Simulation summary

- SrNbSi<sub>2</sub>O<sub>7</sub> (space group C2): DFT (r2SCAN) per-atom electron population of the occupied Nb(4d) states 2.8, occupied Nb 4d band center relative to the valence band maximum -5.01 eV, per-atom electron population of the occupied Si(3p) states 0.9, occupied Si 3p band center relative to the valence band maximum -7.36 eV, per-atom electron population of the occupied O(2p) states 5.1, occupied O 2p band center relative to the valence band maximum -5.74 eV
- LaGd<sub>3</sub>S<sub>6</sub> (space group P2<sub>1</sub>/m): DFT (r2SCAN) per-atom electron population of the occupied S(3p) states 4.7, occupied S 3p band center relative to the valence band maximum -2.02 eV
- La<sub>2</sub>Au<sub>4</sub>Ga<sub>3</sub>Sn (space group P-4m2): DFT (r2SCAN) per-atom electron population of the occupied La(5d) states 2.1, centroid of the occupied La 5d PDOS (E<sub>F</sub> = 0) -2.43 eV, per-atom electron population of the occupied La(4f) states 0.2, centroid of the occupied La 4f PDOS (E<sub>F</sub> = 0) -1.89 eV, per-atom electron population of the occupied Au(5d) states 9.5, centroid of the occupied Au 5d PDOS (E<sub>F</sub> = 0) -5.13 eV
- La<sub>6</sub>YIn<sub>2</sub> (space group C2/m): DFT (r2SCAN) per-atom electron population of the occupied In(5s) states 1.2, centroid of the occupied In 5s PDOS (E<sub>F</sub> = 0) -5.26 eV, per-atom electron population of the occupied In(5p) states 2.2, centroid of the occupied In 5p PDOS (E<sub>F</sub> = 0) -1.32 eV
- MoCr<sub>2</sub>Ga (space group P4<sub>2</sub>/mmc): DFT (r2SCAN) per-atom electron population of the occupied Ga(4p) states 2.5, centroid of the occupied Ga 4p PDOS (E<sub>F</sub> = 0) -3.30 eV
- LaRhIn (space group C2/m): DFT (r2SCAN) per-atom electron population of the occupied La(5d) states 2.1, centroid of the occupied La 5d PDOS (E<sub>F</sub> = 0) -2.33 eV, per-atom electron population of the occupied La(4f) states 0.2, centroid of the occupied La 4f PDOS (E<sub>F</sub> = 0) -1.75 eV, per-atom electron population of the occupied Rh(4d) states 8.3, centroid of the occupied Rh 4d PDOS (E<sub>F</sub> = 0) -2.43 eV
- Sr<sub>3</sub>Ga<sub>4</sub>Sn<sub>4</sub> (space group Immm): DFT (r2SCAN) per-atom electron population of the occupied Sn(5p) states 3.0, centroid of the occupied Sn 5p PDOS (E<sub>F</sub> = 0) -3.10 eV
- Lu(ClO<sub>4</sub>)<sub>3</sub>·3H<sub>2</sub>O (space group P-1): r2SCAN+rVV10 per-atom electron population of the occupied Cl(3p) states 1.4, occupied Cl 3p band center relative to the valence band maximum -7.30 eV, per-atom electron population of the occupied O(2p) states 4.7, occupied O 2p band center relative to the valence band maximum -2.96 eV